compound & space group & functional & result \\
\hline
trigonal BiGaO6Te & P312, no. 149 & r2SCAN & energy above hull 0.0 meV/atom; cohesive energy 4.20 eV/atom; density 7.21 g/cm³; formation energy with spin-orbit coupling -1.418 eV/atom \\
cubic AlCr5Se8 & F-43m, no. 216 & HSE06 & calculated least direct gap 1.27 eV \\